## monoclinic HfO2 [No. 14], Cu_i-Lu_Hf, charge -1, spin 1/2, about C1 symmetry, nucleus: Hf with 7 O at 2.08 to 2.30 Å and 1 Cu at 2.59 Å, 2.59 Å from the atom with the most spin
PBEsol on HSE06 geometries results
remark: hardly checked against measurements for such a metal; this charge is never the stable one; the orbital term is left out, and may be large; the isotropic part lacks core polarization
¹⁷⁷Hf Fermi contact hyperfine interaction: 28.1 MHz
axial part (A∥ − A_iso)/2 of the ¹⁷⁷Hf hyperfine tensor: 7.94 MHz